Computed values

PdNiInSb [Pmn2_1] / DFT-PBEsol / formation energy from the elements -0.3 eV atom⁻¹
Li2NbBiO6 [R3] / r²SCAN+rVV10 / formation energy from the elements -2.0 eV atom⁻¹
TiMoN [I4_1md] / DFT-PBEsol / formation energy from the elements -1.0 eV atom⁻¹
3R-NbSe2 / DFT-r2SCAN (remark: doubtful: it includes the strain energy of another functional's geometry) / formation energy from the elements -1.0 eV atom⁻¹
WMoO6 [Pmn21], sheet, 1 layer / DFT (LDA) (remark: doubtful: it includes the strain energy of another functional's geometry) / formation energy from the elements -2.3 eV atom⁻¹
InGa2Al3As3P3 [P1] / DFT-PBEsol / formation energy from the elements -0.4 eV atom⁻¹
cubic La2O3 [Ia-3] / DFT-PBE / formation energy from the elements -3.5 eV atom⁻¹; vs expt.: La2O3 (P-3m1): formation enthalpy = -447.3 kcal/mol
WMoTe4 [Pmn21], sheet, 1 layer / PET-OMat-S (machine-learned potential) (remark: doubtful: it includes the strain energy of another functional's geometry) / formation energy from the elements -0.2 eV atom⁻¹
CuZnO2 [P3m1] / MACE-MPA-0 (machine-learned potential) / formation energy from the elements -1.0 eV atom⁻¹
Hf3ZrSe7Te, sheet / DFT-PBE (remark: doubtful: it includes the strain energy of another functional's geometry) / formation energy from the elements -1.3 eV atom⁻¹
spinel ZnIn2O4 [Fd-3m] / PBE+D3(BJ) (remark: doubtful: it includes the strain energy of another functional's geometry) / formation energy from the elements -1.5 eV atom⁻¹
ZnSiS3 [Cc] / DFT-PBE (remark: doubtful: it includes the strain energy of another functional's geometry) / formation energy from the elements -0.6 eV atom⁻¹
CoPtNi [P3m1] / DFT-PBEsol / formation energy from the elements 0.0 eV atom⁻¹
Li4S3O [P3m1] / DFT-PBEsol / formation energy from the elements -1.1 eV atom⁻¹
HfZrTi2N4 [I4/mmm] / DFT-PBE (remark: doubtful: it includes the strain energy of another functional's geometry) / formation energy from the elements -1.9 eV atom⁻¹
BiSbS2Br2 [Pmn2_1] / PBE+D4 (remark: doubtful: it includes the strain energy of another functional's geometry) / formation energy from the elements -0.7 eV atom⁻¹